Calculated properties

Hf-substituted Mo(100) (one host atom replaced in the top layer) by r2SCAN+rVV10 on rescaled rev-vdW-DF2 geometries (remark: the same calculation in rev-vdW-DF2 missed its lab check on pure metals) => substitution energy (Hf taken from solid Hf, Mo returned to solid Mo) -1.17 eV, segregation energy (from the like site 4.6 Å deep, negative if this site is favored) -1.12 eV
cubic Sc₂O₃ [Ia3̄, cubic], He interstitial, minimum-energy geometry along the jump path by GGA-PBEsol (remark: not checked against measurements) => lowest principal value of the elastic dipole (positive if it expands the crystal) (charge 0) 2.5 eV, middle principal value of the elastic dipole (positive if it expands the crystal) (charge 0) 3.1 eV, highest principal value of the elastic dipole (positive if it expands the crystal) (charge 0) 3.1 eV
clean RuAl(110) surface, ordered monolayer of the thiol C6HF5S (R-SH → RS* + ½ H2, R = pentafluorophenyl) by BEEF-vdW on rev-vdW-DF2 geometries (remark: this kind of calculation missed its lab check; r2SCAN+rVV10's magnetism here may be an artefact; at one density or more, a packing with broken molecules is lower, so the layer may not last) => packing density with the lowest energy per molecule (out of 2.66, 3.19 and 3.99) 2.66 molecules/nm²
a-InGaZnO₄, Zn atom (neighbours O at 1.89, 1.89 and 2.12 Å; H at 1.65 Å; nearest metal Ga at 2.89 Å; 1.65 Å from the defect) at an O vacancy holding one H (charge 0; as H on metal; the missing O was bonded to 2 Ga and 1 Zn; nearest metals Ga at 1.7 Å, Ga at 1.8 Å, Zn at 2.0 Å, Zn at 3.8 Å and In at 3.8 Å) by LAK on r2SCAN geometries (remark: not checked against measurements; a learned potential made the glass; it may ionize in a larger cell; the isotropic part lacks core polarization; this form is never the stable one in HSE06) => isotropic ⁶⁷Zn hyperfine coupling 35.5 MHz, principal ⁶⁷Zn hyperfine value (smallest in size) 30.4 MHz, principal ⁶⁷Zn hyperfine value (middle in size) 32.4 MHz, principal ⁶⁷Zn hyperfine value (largest in size) 43.7 MHz
gas-phase protolysis Ti(N(CH3)2)3Cp + N2H4 → Ti(N(CH3)2)2(NH2NH)Cp + HN(CH3)2 by r2SCAN-D4//ωB97X-D3(BJ) (remark: the same calculation in ωB97M-V missed its lab check on activation energies) => activation enthalpy at 298 K (from separated reactants, singlet path) 52.9 kJ/mol
Al migration along the Ti-terminated Ir(111)/TiN(111) coincidence interface, commensurate 16:13 interface supercell, rotated 13.9°, TiN strained 0.8%/0.8% by GGA-PBEsol (remark: the same calculation in r2SCAN missed its lab check; an idealized interface; metastable, as the host can rebuild around the defect) => activation energy including any defect formation (along [-101]) 4.14 eV, activation energy including any defect formation (along [1-21]) 4.14 eV, activation energy in the easiest direction minus the bulk's -0.31 eV, activation energy in the easiest direction minus the bulk's, plus the segregation energy -0.36 eV
polar orthorhombic (Pca21) Hf0.5Zr0.5O2 with Sr on 3.12% of the cation sites and compensating vacancies on 1.56% of the O sites, (001) film at -1% biaxial strain, one quasi-random Zr16Hf15SrO63 cell, uniform polarization reversal with the polar and spacer layers swapping roles by r2SCAN meta-GGA (remark: the same calculation in r2SCAN+rVV10 missed its lab check; real films switch at far lower fields) => intrinsic coercive field from the path's steepest slope (forward) 11.5 MV/cm, intrinsic coercive field from the path's steepest slope (backward) 10.2 MV/cm
Hf1 O4 Si1 [I4₁/amd, tetragonal], complex formed by N on the O site and a Si antisite on the Hf site, charge 0, spin 1/2, about Cs symmetry, nucleus: N with 2 Si at 1.78 to 1.93 Å and 1 Hf at 2.41 Å, part of the defect and with the most spin by HSE06 hybrid DFT => isotropic ¹⁴N hyperfine coupling a 33.0 MHz, axial ¹⁴N hyperfine coupling b (A∥ = a + 2b) 40.5 MHz, quadrupole coupling eQVzz/h of ¹⁴N 4.85 MHz, field-gradient asymmetry η 0.79, net spin on the atom (in its Voronoi cell) 0.895 electrons, net s spin on the atom (in its PAW sphere) 0.023 electrons
O_i defect in amorphous In-Ga oxide, cation ratio In:Ga = 1:1, charge 0, as a peroxide ion, with O bonded to In at 2.26 Å, In at 2.31 Å, In at 2.41 Å, and O bonded to In at 2.16 Å, In at 2.30 Å by r2SCAN meta-GGA (remark: a learned potential made the glass) => O-O bond length 1.465 Å, highest harmonic wavenumber of the defect's atoms, with the host held 908 cm-1, mean Bader charge of that O -0.71 e
gaseous Ti(OMe)3(OSiMe3)⁺, doublet, cation of: trimethoxo(trimethylsiloxo)titanium by ωB97X-D3(BJ) => shortest Ti-O distance (center to ligand) 1.746 Å, longest Ti-O distance (center to ligand) 1.913 Å, smallest O-Ti-O angle 104 degrees, largest O-Ti-O angle 112 degrees
fcc Au, C diffusing interstitially, path: the lowest for long-range travel by GGA-PBEsol (remark: this method missed its lab check) => lowest principal value of the saddle's elastic dipole less the ground state's orientation average (positive if it expands the crystal) -4.4 eV, middle principal value of the saddle's elastic dipole less the ground state's orientation average (positive if it expands the crystal) 1.3 eV, highest principal value of the saddle's elastic dipole less the ground state's orientation average (positive if it expands the crystal) 1.3 eV
single niobium atom on the (0001) face of magnesium by GGA-PBEsol (remark: the same calculation in r2SCAN+rVV10 missed its lab check on metal adatoms) => adsorption energy from the free atom (negative if bound) -2.988 eV
wurtzite AlN(0001) capacitor with short-circuited Pt(111) electrodes, 8 cation planes thick, fcc Pt strained to fit the film, single domain, with 1/3 F added for each outermost cation at its top interface, polarized toward the top interface by TASK on r2SCAN+rVV10 geometries (remark: not checked against measurements; an electrode reconstructed) => out-of-plane electric field in the film (negative if it opposes the polarization) -3.6 MV/cm
wurtzite CdSe (P6₃mc) in which 1.39% of the Se sites hold Br, a dopant density of 2.4×10²⁰ cm⁻³, ordered neutral dopants, r2SCAN+rVV10 lattice parameters of the pristine host, spin-orbit coupling neglected by LAK on r2SCAN geometries (remark: not checked against measurements) => band velocity relative to the undoped band's (corrected for the array's band folding, at the Fermi surface) 0.99, spectral weight kept by the unfolded band (at the Fermi surface) 98 %, share of the band on Br (at the Fermi surface) 0.7 %, share of the band on the replaced atom before doping (at the Fermi surface) 0.7 %
clean (1̄11) face of m-HfO₂, reaction SiMe3(NHSiMe3) → SiMe3* + NHSiMe3* (dissociative adsorption), calculated in a cell of 1.31 square nanometers by r2SCAN+rVV10 => Si-O distance at the transition state (a bond that the reaction forms) 1.82 Å, N-Hf distance at the transition state (a bond that the reaction forms) 2.22 Å, Si-N distance at the transition state (a bond that the reaction breaks) 2.04 Å
V_O in a-In-Ti-O (In:Ti = 5:1), 19 sampled electron trap sites, EF at the CBM by HISS (remark: a learned potential made the glass; not checked against measurements; single trapped electrons weren't searched, and may be lower in hybrids) => share of sites whose stable charge is +2 68 %, share of sites whose stable charge is 0 32 %
the reactant complex of the gas-phase protolysis IrF6 + H2O2 → Ir(OOH)F5 + HF, quartet by ωB97X-D3(BJ) => Ir-F distance (bond that the reaction breaks) 1.99 Å, Ir-F Mayer bond order (bond that the reaction breaks) 0.52, H-O distance (bond that the reaction breaks) 1.10 Å, H-O Mayer bond order (bond that the reaction breaks) 0.70, Ir-O distance (bond that the reaction forms) 3.77 Å, Ir-O Mayer bond order (bond that the reaction forms) 0.00
bare monoclinic ZrO2(-111), O atom (in C4H9O; bonded to C, and to Zr of the surface; accepting an H bond from O) of reacted tBuOH (split into C4H9O (on Zr) and H (on O)), coverage 0.75 per nm² by r2SCAN ΔSCF on r2SCAN+rVV10 geometries (remark: not checked against measurements; other products may be lower) => core-level O 1s binding-energy shift (relative to O bonded to H and C in gaseous tBuOH) -2.60 eV, initial-state part of the O 1s shift (relative to O bonded to H and C in gaseous tBuOH) -0.04 eV, final-state (screening) part of the O 1s shift (relative to O bonded to H and C in gaseous tBuOH) -2.56 eV
rock-salt TiN, S on the Ti site by RPBE (remark: not checked against measurements) => lowest principal value of the elastic dipole (positive if it expands the crystal) 5.2 eV, middle principal value of the elastic dipole (positive if it expands the crystal) 5.2 eV, highest principal value of the elastic dipole (positive if it expands the crystal) 10.3 eV
non-crystalline In–Ga–Zn oxide with [In]:[Ga]:[Zn] = 2:1:1, O atom (neighbours In at 2.07 Å (which has 5 O), In at 2.23 Å (6 O), In at 2.27 Å (6 O), In at 2.39 Å (5 O); 2.26 Å from the defect) at an O vacancy (charge +2; the missing O was bonded to 3 In and 1 Ga; nearest metals In at 2.2 Å, In at 2.3 Å, Ga at 2.4 Å, In at 2.5 Å and In at 3.3 Å) by r2SCAN meta-GGA (remark: not checked against measurements; a learned potential made the glass; without the cell's charged background, about 0.2 eV higher per unit of positive charge; with the core hole its sign may differ) => initial-state O 1s binding-energy shift (relative to its element's mean in the defect-free film) 0.49 eV, initial-state O 1s binding-energy shift (relative to the same atom without the defect) 0.75 eV
Ge(111) surface with each topmost Ge atom bonded to one H atom, etch step (*Ge)GeI3 + H(g) → *Ge• + GeHI3(g) (H• breaking the last Ge-Ge back bond), computational cell spanning 1.25 nm² in the surface plane by r2SCAN+rVV10 (remark: not checked against measurements; other bonds change too) => reaction energy (from the separated reactants to the separated products) -0.59 eV, reaction energy (from the separated reactants to the adsorbed products, before desorption) -1.03 eV, desorption energy of the gaseous product 0.44 eV
Os [P63/mmc], Sc on Os's site at the I2 stacking fault on (0001) by PBEsol on r2SCAN geometries (remark: not checked against measurements) => segregation energy (on the site nearest the fault plane, negative if bound) -0.647 eV
amorphous indium gallium oxide with an atomic In:Ga ratio of 2:1, O atom (bonded to 4 In; to 3 In without the defect; 3.81 Å from the defect) at an O vacancy (charge 0; the missing O was bonded to 4 In; nearest metals In at 1.7 Å, In at 1.9 Å, In at 2.3 Å, In at 2.4 Å and Ga at 3.5 Å) by LAK on r2SCAN geometries (remark: such values missed their lab check; a learned potential made the glass; it may ionize in a larger cell) => quadrupole coupling C_Q of ¹⁷O 3.32 MHz
AlH3(N(CH3)3) adsorbed on Al-terminated θ-CuAl2(001) precovered with 0.5 iPr-amd per nm², 1.83 nm² cell, iPr-amd: N,N'-diisopropylacetamidinate by rev-vdW-DF2 (remark: this method missed its lab check on clean surfaces) => adsorption energy (negative if bound) -1.65 eV
diamond cubic Si [Fd3̄m, cubic], complex formed by N at a substitutional site and S at a substitutional site, charge 0, spin 1/2, about C3v symmetry, nucleus: S with 3 Si at 2.31 Å, part of the defect, 2.31 Å from the atom with the most spin by r2SCAN on HSE06 geometries (remark: the cell is far too small for this state; sensitive to the k-mesh; the isotropic part lacks core polarization) => isotropic ³³S hyperfine coupling a 129 MHz, axial ³³S hyperfine coupling b (A∥ = a + 2b) 1.44 MHz
ZB InP, complex formed by N on the P site and S on the P site, charge +1, Cs symmetry, local vibrational mode: the highest of 3, mainly a stretch of In-N by RPBE at r2SCAN's lattice => harmonic wavenumber (64-site cell, one k-point) 454 cm-1
α-Al2O3 [R-3c], La on Al's site next to Zn on Al's site, charge 0, spin 1/2, about C1 symmetry, nucleus: O with 3 Al at 1.85 to 1.97 Å, with the most spin by DD-PBE0 on HSE06 geometries => isotropic ¹⁷O hyperfine coupling a -71.4 MHz, axial ¹⁷O hyperfine coupling b (A∥ = a + 2b) -95.6 MHz, quadrupole coupling eQVzz/h of ¹⁷O -9.12 MHz, net spin on the atom (in its Voronoi cell) 0.583 electrons
BHOC(CH₃)(CHC(CH₃)(O))* → BOC(CH₃)(CHC(CH₃)(O))* + H* on Ir(100) by optB88-vdW//rev-vdW-DF2 (remark: the same calculation in rev-vdW-DF2 missed its lab check; the saddle is mainly another motion than the bond's breaking) => activation barrier from the adsorbed reactant 0.12 eV
amorphous indium zinc oxide with an atomic In:Zn ratio of 5:1, O atom (bonded to 4 In at 2.06 to 2.45 Å), non-defective cell, melt-quench realization 3 by HSE06 on r2SCAN geometries (remark: such values missed their lab check; a learned potential made the glass) => quadrupole coupling C_Q of ¹⁷O 2.49 MHz
Cl-adsorbed Rh(100) (θ = 20.9 Cl/nm², initially adsorbate-free surface), simulation cell with a 1.15 nm² cross-section parallel to the surface by r2SCAN+rVV10 (remark: a rebuilt layer, which a real surface needn't reach; from a provisional projection; its electronic state is in doubt; r2SCAN+rVV10's magnetism here may be an artefact) => mean Cl-Rh ICOHP (added Cl bonded to 3 Rh, with at least one of those over 0.6 Å above it) -1.91 eV, mean Cl-Rh bond order ICOBI (added Cl bonded to 3 Rh, with at least one of those over 0.6 Å above it) 0.28
unsupported 6-cation-layer (001) slab cleaved from ferroelectric o-Hf₀.₅Zr₀.₅O₂ (Pca21), polarization parallel to c, Hf and Zr on alternate planes, 1×2 cell, 2 × (OH⁻ added at the polarization's positive face, H⁺ added at its negative face), 2 Nd substituting Hf and 1 O vacancy per 53 Å² cell, dopants in the middle layers of the film by one-shot HSE06 on r2SCAN+rVV10 orbitals and geometries (remark: not checked against measurements; the doped film is only metastable; includes a rearrangement of a face) => solution energy (taking up hexagonal Nd2O3 and giving off monoclinic HfO2) -0.113 eV per Nd
the product complex of the gas-phase protolysis Sc(Me-amd)3 + H2O2 → Sc(Me-amd)2(OOH) + HMe-amd, singlet; HMe-amd: N,N'-dimethylacetamidine, Me-amd: N,N'-dimethylacetamidinate by PBE0-D3(BJ)//ωB97X-D3(BJ) (remark: not checked against measurements) => enthalpy at 298 K relative to the separated reactants -112.7 kJ/mol